Calculated properties

crystal  system  method  remark  result
the reaction CCHCHCHCCHCHC* → CCHCHCCCHCHC* + H* on Pt(111)  -  optB88-vdW//rev-vdW-DF2  not checked against measurements  ΔrE for separately adsorbed species -0.03 eV
Si₂N₂O (amorphous)  reaction Si-O + H2S → Si-SH + H-O of one molecule with one Si-O bond, attack at the Si of one SiO3N1 unit, 1.63 Å bond picked for low saddle-point energy, leaving O shared by 2 Si with a bridging angle of 122°  r2SCAN on r2SCAN+rVV10 geometries  the same calculation in r2SCAN+rVV10 missed its lab check on reaction energies; a learned potential made the glass; the attacked bond doesn't fully break  reaction energy ΔE referenced to the isolated molecule and the bare glass, negative if favorable 0.72 eV